Simulation summary

crystal & symmetry & case & theory & work function [eV] & lab value \\
\hline
La$_{12}$MgIn$_3$ & #123 & (001) surface plane, 2 La termination above LaIn, 2 La, LaIn, 2 La and LaIn & r2SCAN meta-GGA & 3.23 & - \\
In$_4$As$_3$Te & #121 & (001) surface plane, AsTe termination above 2 In & r²SCAN+rVV10 & 4.48 & - \\
TiRu$_7$O$_{16}$ & #71 & (011) surface plane, O termination above RuO$_2$, O, Ru, O, RuO$_2$, O, Ru and O & r2SCAN meta-GGA & 5.63 & - \\
MgRuO$_4$ & #30 & (001) surface plane, 2 O termination above Ru & r2SCAN meta-GGA & 5.73 & - \\
LuCoC$_2$ & #38 & (111) surface plane, Co termination above Lu & r2SCAN meta-GGA & 3.46 & - \\
PtGeSe & #29 & (021) surface plane, Se termination above Pt, a half-occupied layer of Ge, Se, Pt, 2 Ge and Se & r2SCAN meta-GGA & 4.82 & - \\
Mn$_3$Sn$_2$Ge & #191 & (0001) surface plane, Mn$_3$Ge termination above 2 Sn & r2SCAN meta-GGA & 4.43 & - \\
Sr$_7$Bi$_3$O$_2$ & #139 & (001) surface plane, SrBi termination above O & r²SCAN+rVV10 & 3.25 & - \\
CaCoNiSi$_2$ & #119 & (101) surface plane, Ni termination above Si & r2SCAN meta-GGA & 4.96 & - \\
Y$_5$HfN$_6$ & #12 & (10-1) surface plane, N termination above Y$_5$HfN$_4$ & r2SCAN meta-GGA & 1.82 & - \\
57R-SiC & - & (01-12) surface plane, C (out of Si$_4$C$_4$) termination above SiC (out of Si$_3$C$_3$), a half-occupied layer of Si$_4$C$_4$, a half-occupied layer of Si$_4$C$_4$, Si$_4$C$_4$, Si$_3$C$_3$ (out of Si$_4$C$_4$) and Si$_3$C$_3$ & r2SCAN meta-GGA & 4.84 & SiC (alpha, P63mc): work function 4.6 eV (300 K) \\
Fe3Co4Si & I4/mmm & (001) surface, ending in half a plane of FeSi over 2 Co & r2SCAN meta-GGA & 4.22 & - \\
ZrSi$_2$ & #70 & (111) surface plane, Si termination above Si and Zr & r2SCAN meta-GGA & 4.34 & ZrSi2 (Cmcm): work function 3.8 eV (298 K) \\
Ba$_2$PdO$_2$F$_2$ & #139 & (101) surface plane, a half-occupied layer of PdO termination above F & r2SCAN meta-GGA & 4.26 & - \\
SrAuAl$_4$Ge$_2$ & #166 & (0001) surface plane, a half-occupied layer of Sr termination above Ge & r2SCAN meta-GGA & 2.06 & - \\
CaCu$_2$Sn$_2$ & #12 & (100) surface plane, Sn termination above Cu & r2SCAN meta-GGA & 4.40 & - \\
MnP-type PdGe & Pnma & (011) surface, ending in Ge over Pd & r2SCAN meta-GGA & 4.66 & - \\
fluorite-type CoSi$_2$ & #225 & (100) surface plane, 2 Si termination above Co & r2SCAN meta-GGA & 4.75 & CoSi2 (Fm-3m): work function 4.4 eV \\
ScZr$_2$N$_3$ & #164 & (0001) surface plane, a half-occupied layer of Sc termination above N & r2SCAN meta-GGA & 3.51 & - \\
Y6Se5 & C2/m & (001) surface, ending in 3 Y over 3 Se & r²SCAN+rVV10 & 3.81 & - \\
SnGe & F-43m & (110) surface, ending in SnGe over SnGe & r2SCAN meta-GGA & 4.62 & - \\
WCoP$_2$ & #194 & (0001) surface plane, Co termination above P & r2SCAN meta-GGA & 4.42 & - \\
HfTi$_2$Pd$_4$Sb$_4$ & #121 & (110) surface plane, HfPd$_2$Sb$_2$ termination above Pd & r2SCAN meta-GGA & 4.39 & - \\
Y4Rh9Ge5 & R-3m & (0001) surface, ending in Ge over Y & r2SCAN meta-GGA & 3.63 & - \\
Zr3Cr2Ga6 & Pmmn & (010) surface, ending in Ga over Zr & r2SCAN meta-GGA & 4.33 & - \\
La$_3$Au$_3$Bi$_4$ & #220 & (100) surface plane, a half-occupied layer of La$_2$Au$_2$ termination above 2 Bi & r²SCAN+rVV10 & 3.96 & - \\
Cu$_3$SnO$_4$ & #8 & (100) surface plane, 3 O termination above CuO & r2SCAN meta-GGA & 5.44 & - \\
ZrCr$_2$ & #141 & (101) surface plane, 3 Cr termination above Zr & r2SCAN meta-GGA & 4.25 & - \\
Nb$_4$RhPt$_3$ & #12 & (001) surface plane, Pt termination above Nb, Pt, Nb and Rh & r2SCAN meta-GGA & 4.64 & - \\
SrCo$_2$Sn$_8$ & #66 & (001) surface plane, Sr$_2$Sn$_2$ termination above Sn & r2SCAN meta-GGA & 3.26 & - \\
Fe5Ni7 & C2/m & (001) surface, ending in FeNi2 over FeNi2 and Fe2Ni & r2SCAN meta-GGA & 4.69 & - \\
Ti$_3$ZnC & #221 & (110) surface plane, a half-occupied layer of Ti termination above TiZnC & r2SCAN meta-GGA & 2.73 & - \\